Calculated properties

r2SCAN+D3(BJ)-ATM run on Sr2Zn3Ga5 in P-4m2, no. 115, neutral Zn vacancy (VZn) (5-fold site), 30-atom supercell, referenced to the pure elements finished: energy of formation = 1.36 eV
r2SCAN-L run on Mg13Co in C2/m, no. 12, neutral Mg vacancy (VMg) (site 2 of 5), Mg-rich environment, 28 atoms per supercell (remark: doubtful: it includes the strain energy of another functional's geometry) finished: energy of formation = 0.96 eV
r2SCAN+rVV10 run on Nb2Ru3Ni3Al4 in P1, neutral Ni-on-Ru antisite (site 2 of 3), 36-atom cell, from the pure elements finished: energy of formation = 0.70 eV
DFT-r2SCAN run on Sc2Ga2Al in P4/mbm, no. 127, neutral Al vacancy (VAl), 30-atom supercell, referenced to the pure elements finished: energy of formation = 2.11 eV